| Crystal | Case | Theory | Remark | Result |
|---|---|---|---|---|
| CCC* → C2* + C* on the Si-terminated (011) surface of MnP-type RhSi (b < a < c) | - | harmonic transition-state theory on optB88-vdW//rev-vdW-DF2 | the same calculation in rev-vdW-DF2 missed its lab check on barriers | log10 of the forward rate constant in s⁻¹ at 200 °C -10.1; log10 of the forward rate constant in s⁻¹ at 300 °C -6.0; log10 of the forward rate constant in s⁻¹ at 400 °C -3.1; log10(k_rev/s⁻¹) at 300 °C, per site at unit coverages 1.6 |
| splitting of cyclo[CH2CH2CH2CHCH2CH2CHCH] into cycloocta-1,5-diene and atomic hydrogen on iridium (111) (all species adsorbed) | cod: 1,5-cyclooctadiene | harmonic transition-state theory on optB88-vdW//rev-vdW-DF2 | the same calculation in rev-vdW-DF2 missed its lab check on barriers | log10 of the forward rate constant in s⁻¹ at 200 °C 4.8; log10 of the forward rate constant in s⁻¹ at 300 °C 6.4; log10 of the forward rate constant in s⁻¹ at 400 °C 7.5; log10(k_rev/s⁻¹) at 300 °C, per site at unit coverages 5.2 |
| surface reaction C2H4(ads) + O(ads) → CH2CH(ads) + OH(ads) on Ni(111) | - | harmonic transition-state theory on rev-vdW-DF2 | this method missed its lab check on barriers | log10 of the site-normalized forward rate constant in s⁻¹ at unit coverages, 200 °C 1.1; log10 of the site-normalized forward rate constant in s⁻¹ at unit coverages, 300 °C 3.2; log10 of the site-normalized forward rate constant in s⁻¹ at unit coverages, 400 °C 4.6; log10(k_rev/s⁻¹) at 300 °C, per site at unit coverages 5.0 |
| elementary step CH2CNHCH* + * → CH2CNHC* + H* on Rh(111) | - | harmonic transition-state theory on optB88-vdW//rev-vdW-DF2 | the same calculation in rev-vdW-DF2 missed its lab check on barriers | log10 of the forward rate constant in s⁻¹ at 200 °C 4.9; log10 of the forward rate constant in s⁻¹ at 300 °C 6.3; log10 of the forward rate constant in s⁻¹ at 400 °C 7.4; log10(k_rev/s⁻¹) at 300 °C, per site at unit coverages 7.5 |
| cleavage of CHCCHCCH* into CHCCH* and CHC* on PtSi(011) terminated by Si (axis convention b < a < c) | - | harmonic transition-state theory on RPBE//rev-vdW-DF2 | a much lower path may exist | log10 of the forward rate constant in s⁻¹ at 200 °C -7.9; log10 of the forward rate constant in s⁻¹ at 300 °C -4.1; log10 of the forward rate constant in s⁻¹ at 400 °C -1.4; log10(k_rev/s⁻¹) at 300 °C, per site at unit coverages -4.9 |
| CHNH2(ads) → NH2(ads) + CH(ads) on γ-TiAl(110) with Al termination | - | harmonic transition-state theory on optB88-vdW//rev-vdW-DF2 | the same calculation in rev-vdW-DF2 missed its lab check on barriers | log10 of the forward rate constant in s⁻¹ at 200 °C 9.1; log10 of the forward rate constant in s⁻¹ at 300 °C 9.8; log10 of the forward rate constant in s⁻¹ at 400 °C 10.4; log10(k_rev/s⁻¹) at 300 °C, per site at unit coverages -3.8 |
| *IrF2 + *H → *IrF + *HF on the mixed Al/Ir-terminated IrAl(110) surface | - | harmonic transition-state theory on r2SCAN+rVV10//rev-vdW-DF2 | the same calculation in rev-vdW-DF2 missed its lab check on barriers; the surface itself rearranges; a lower path, on which other bonds change too, may exist; only an estimate, as no saddle converged; further bonds break past the saddle | log10 of the site-normalized forward rate constant in s⁻¹ at unit coverages, 200 °C -2.4; log10 of the site-normalized forward rate constant in s⁻¹ at unit coverages, 300 °C 0.3; log10 of the site-normalized forward rate constant in s⁻¹ at unit coverages, 400 °C 2.1; log10(k_rev/s⁻¹) at 300 °C, per site at unit coverages 5.2 |
| the reaction cyclo[CH(SiCl2)CHCHCHCH]* → (Cp)* + SiCl2* on Si-terminated NbSi2(10-12) | - | harmonic transition-state theory on optB88-vdW//rev-vdW-DF2 | the same calculation in rev-vdW-DF2 missed its lab check on barriers | log10 of the forward rate constant in s⁻¹ at 200 °C 6.4; log10 of the forward rate constant in s⁻¹ at 300 °C 7.8; log10 of the forward rate constant in s⁻¹ at 400 °C 8.8; log10(k_rev/s⁻¹) at 300 °C, per site at unit coverages 7.8 |
| Br atom transfer from adsorbed AlBr2Cl to the Al-terminated Al3Ti(110) surface, leaving AlBrCl* | - | harmonic transition-state theory on RPBE//rev-vdW-DF2 | - | log10 of the forward rate constant in s⁻¹ at 200 °C 11.1; log10 of the forward rate constant in s⁻¹ at 300 °C 11.3; log10 of the forward rate constant in s⁻¹ at 400 °C 11.5; log10(k_rev/s⁻¹) at 300 °C, per site at unit coverages 11.0; log₁₀ of the surface reaction probability per collision from the gas phase at 300 °C 0.0 |
| surface reaction CH3N(ads) → CH2N(ads) + H(ads) on C49-TiSi2(021) with Si termination (lattice parameters a < c < b) | - | harmonic transition-state theory on rev-vdW-DF2 | this method missed its lab check on barriers | log10 of the forward rate constant in s⁻¹ at 200 °C 4.4; log10 of the forward rate constant in s⁻¹ at 300 °C 5.8; log10 of the forward rate constant in s⁻¹ at 400 °C 6.9; log10(k_rev/s⁻¹) at 300 °C, per site at unit coverages 7.2 |
| surface reaction Al(CH3)3I_ads → Al(CH3)2I_ads + CH3_ads on Al3Ta(110), Al termination | - | harmonic transition-state theory on rev-vdW-DF2 | this method missed its lab check on barriers; only an estimate, as no saddle converged | log10 of the forward rate constant in s⁻¹ at 200 °C 7.8; log10 of the forward rate constant in s⁻¹ at 300 °C 8.7; log10 of the forward rate constant in s⁻¹ at 400 °C 9.3; log10(k_rev/s⁻¹) at 300 °C, per site at unit coverages 3.8 |
| the reaction CCCCC* → CCC* + C2* on Ru(10-15) | - | harmonic transition-state theory on RPBE//rev-vdW-DF2 | - | log10 of the forward rate constant in s⁻¹ at 200 °C 5.1; log10 of the forward rate constant in s⁻¹ at 300 °C 6.6; log10 of the forward rate constant in s⁻¹ at 400 °C 7.7; log10(k_rev/s⁻¹) at 300 °C, per site at unit coverages -1.8 |
| reaction Hf(N(CH3)2)2N* → Hf(N(CH3)2)N* + N(CH3)2* on Hf/N-terminated HfN(100) | - | harmonic transition-state theory on r2SCAN+rVV10//rev-vdW-DF2 | the same calculation in rev-vdW-DF2 missed its lab check on barriers; the saddle has no imaginary mode on a rigid slab; the program warned about an electronic state | log10 of the forward rate constant in s⁻¹ at 200 °C -2.5; log10 of the forward rate constant in s⁻¹ at 300 °C 0.2; log10 of the forward rate constant in s⁻¹ at 400 °C 2.1 |
| reaction MoCp(CO)2(NO)* → Mo(CO)2(NO)* + (Cp)* on Mo(321) | - | harmonic transition-state theory on rev-vdW-DF2 | this method missed its lab check on barriers; it probably has a faster way to split; only an estimate, as no saddle converged; further bonds break past the saddle | log10 of the forward rate constant in s⁻¹ at 200 °C 1.5; log10 of the forward rate constant in s⁻¹ at 300 °C 3.9; log10 of the forward rate constant in s⁻¹ at 400 °C 5.5; log10(k_rev/s⁻¹) at 300 °C, per site at unit coverages -3.9; log₁₀ of the surface reaction probability per collision from the gas phase at 300 °C 0.0 |
| dissociation of CHCCH* into CHC* and CH* on the Ni/Si-terminated NiSi(111) surface precovered with 10.4 Si atoms per nm² | cell cross-section 1.16 nm^2 | harmonic transition-state theory on RPBE//rev-vdW-DF2 | the surface itself rearranges | log10 of the forward rate constant in s⁻¹ at 200 °C -8.2; log10 of the forward rate constant in s⁻¹ at 300 °C -4.3; log10 of the forward rate constant in s⁻¹ at 400 °C -1.6; log10(k_rev/s⁻¹) at 300 °C, per site at unit coverages -5.4 |
| surface reaction CH2NH2_ads → CH2_ads + NH2_ads on CoSi2(111), Si termination | - | harmonic transition-state theory on r2SCAN+rVV10//rev-vdW-DF2 | the same calculation in rev-vdW-DF2 missed its lab check on barriers | log10 of the forward rate constant in s⁻¹ at 200 °C 7.0; log10 of the forward rate constant in s⁻¹ at 300 °C 8.2; log10 of the forward rate constant in s⁻¹ at 400 °C 9.0; log10(k_rev/s⁻¹) at 300 °C, per site at unit coverages -1.3 |
| CH3CH(CH)NC(CH3)NCH(CH3)CH3* → CH3CH(CH3)NC(CH3)N* + CH3CHCH* on Al/Co-terminated CoAl(110) | - | harmonic transition-state theory on r2SCAN+rVV10//rev-vdW-DF2 | the same calculation in rev-vdW-DF2 missed its lab check on barriers; the program warned about an electronic state; the slab's lower magnetic state isn't used | log10 of the forward rate constant in s⁻¹ at 200 °C 4.9; log10 of the forward rate constant in s⁻¹ at 300 °C 6.4; log10 of the forward rate constant in s⁻¹ at 400 °C 7.5; log10(k_rev/s⁻¹) at 300 °C, per site at unit coverages -0.3 |
| surface reaction Al(C2H5)3(a) → Al(C2H5)2(a) + C2H5(a) on Al-terminated θ-CuAl2(001) in the presence of preadsorbed Cl (8.2 atoms nm⁻²) | cell cross-section 1.46 nm^2 | harmonic transition-state theory on rev-vdW-DF2 | this method missed its lab check on clean surfaces' barriers; the surface itself rearranges; may be too fast, as any rise to the separated fragments isn't counted | log10 of the forward rate constant in s⁻¹ at 200 °C 6.1; log10 of the forward rate constant in s⁻¹ at 300 °C 7.0; log10 of the forward rate constant in s⁻¹ at 400 °C 7.7 |
| dissociation of adsorbed MoNF5 into adsorbed MoNF4 and F on Mo/N-terminated β-Mo2N(001) | - | harmonic transition-state theory on rev-vdW-DF2 | this method missed its lab check on barriers | log10 of the forward rate constant in s⁻¹ at 200 °C 7.1; log10 of the forward rate constant in s⁻¹ at 300 °C 8.2; log10 of the forward rate constant in s⁻¹ at 400 °C 8.9; log10(k_rev/s⁻¹) at 300 °C, per site at unit coverages -4.3 |
| surface reaction Co(CH2CCH2)(CO)3_ads → Co(CO)3_ads + CH2CCH2_ads over Co(0001) | - | harmonic transition-state theory on rev-vdW-DF2 | this method missed its lab check on barriers | log10 of the forward rate constant in s⁻¹ at 200 °C 9.1; log10 of the forward rate constant in s⁻¹ at 300 °C 9.9; log10 of the forward rate constant in s⁻¹ at 400 °C 10.4 |
| step in which adsorbed ScBr3 and adsorbed AlH2 react to give adsorbed AlH2Br and adsorbed ScBr2 on Al/Sc-terminated Al3Sc(111) | - | harmonic transition-state theory on rev-vdW-DF2 | this method missed its lab check on barriers | log10 of the site-normalized forward rate constant in s⁻¹ at unit coverages, 200 °C -3.3; log10 of the site-normalized forward rate constant in s⁻¹ at unit coverages, 300 °C -0.5; log10 of the site-normalized forward rate constant in s⁻¹ at unit coverages, 400 °C 1.4; log10(k_rev/s⁻¹) at 300 °C, per site at unit coverages 8.8 |
| dissociation of adsorbed MoI into adsorbed Mo and I on Si-terminated Mo3Si(110) | - | harmonic transition-state theory on optB88-vdW//rev-vdW-DF2 | the same calculation in rev-vdW-DF2 missed its lab check on barriers | log10 of the forward rate constant in s⁻¹ at 200 °C 2.7; log10 of the forward rate constant in s⁻¹ at 300 °C 4.4; log10 of the forward rate constant in s⁻¹ at 400 °C 5.6; log10(k_rev/s⁻¹) at 300 °C, per site at unit coverages 10.9 |
| TiI3(a) → TiI2(a) + I(a) on TiN(100)-N/Ti | - | harmonic transition-state theory on RPBE//rev-vdW-DF2 | the saddle has no imaginary mode on a rigid slab | log10 of the forward rate constant in s⁻¹ at 200 °C 6.8; log10 of the forward rate constant in s⁻¹ at 300 °C 7.8; log10 of the forward rate constant in s⁻¹ at 400 °C 8.5; log10(k_rev/s⁻¹) at 300 °C, per site at unit coverages 10.1 |
| the reaction MoOI2* → MoI2* + O* on Si-terminated tetragonal MoSi2(112) | - | harmonic transition-state theory on rev-vdW-DF2 | this method missed its lab check on barriers | log10 of the forward rate constant in s⁻¹ at 200 °C 9.4; log10 of the forward rate constant in s⁻¹ at 300 °C 10.0; log10 of the forward rate constant in s⁻¹ at 400 °C 10.5; log10(k_rev/s⁻¹) at 300 °C, per site at unit coverages 5.0 |